Computed values

The germanium–carbon pair, where germanium replaces silicon and carbon is displaced from the center of a vacant nickel site, in NiSi (space group Pnma) (MnP-type, 96-site supercell, r = 2.01 Å (lattice-site spacing 2.26 Å), sharing 1 host neighbour(s), C environment 3 Si, 1 Ni) was studied in DFT-r2SCAN (remark: not checked against measurements; may include binding to the vacancy beside C), where its binding energy (positive if they attract) equals -0.039 eV.

The substitutional-interstitial Mn-N pair (Mn on the Ir site) in Ir (space group Fm-3m) (108-atom host supercell) was studied in DFT-r2SCAN (remark: not checked against measurements; the functionals find different magnetic states), where its binding energy (of the most stable configuration found, positive if they attract) equals 0.557 eV.

The Al-Mo pair (Al on Cu's site and Mo on Cu's site) in Cu (space group Fm-3m) (108-site supercell, 3.54 Å apart, on lattice sites 3.57 Å apart, sharing 4 host neighbours) was studied in PBEsol on rescaled r2SCAN geometries (remark: the same calculation in r2SCAN missed its lab check on indium's pairs in Cu and Ag; may not be converged with the k-mesh), where its binding energy (positive if they attract) equals 0.042 eV.

lone rhenium atom on a free-standing one-layer 1H-WS2 membrane with a top-side S vacancy dimer was studied in RPBE on r2SCAN+rVV10 geometries (remark: the same calculation in r2SCAN+rVV10 missed its lab check), where its binding energy (at its deepest site, against the free atom, positive if bound) equals 3.79 eV, its energy relative to the free atom (at the transition state for passing through) equals 0.02 eV, its energy relative to an adatom on the pristine sheet (at its deepest site) equals -3.35 eV and its energy relative to an adatom on the pristine sheet (at the transition state for passing through) equals 0.46 eV.